When single Ir atom on free-standing ML h-BN with an N-rich 5-7 tilt grain boundary (N-N bonds, misorientation 21.8°) is calculated with HSE06+rVV10 on r2SCAN+rVV10 geometries (remark: the same calculation in r2SCAN+rVV10 missed its lab check; the highest hop lies on one face, not in the crossing), the transition-state energy for penetration relative to the free atom is 0.19 eV and the saddle-point energy for permeation through the sheet, relative to an adatom on the pristine sheet is 1.09 eV.
We ran RPBE-D3(0) on r2SCAN+rVV10 geometries on one Cl atom on free-standing pristine hexagonal bilayer SiO2 (remark: r2SCAN+rVV10 missed the one such barrier measured; partly strain, at r2SCAN+rVV10's lattice constant) and found that its transition-state energy for permeation relative to the free atom is 0.73 eV and its energy relative to ½ Cl2 (at the transition state for passing through) is 2.03 eV.